Within r2SCAN, ScZr2Rh2 [Cmcm] is found to have a Vzz(Sc) of -0.76 ×10²¹ V/m², a quadrupole asymmetry parameter for scandium of 0.44, a magnitude of e²qQ/h at the Sc site of 4.05 MHz and a highest-frequency Sc NQR line of 0.850 MHz. AgVF5 [C2/c] was studied in r2SCAN+U, where its formation enthalpy equals -2.51 eV/atom.